Formula; Symmetry; Case; Method; Calculated gap at face [eV]
FeCa2N2(20-1) slab; C2/m; terminated by Ca over CaN2; r²SCAN; 0.49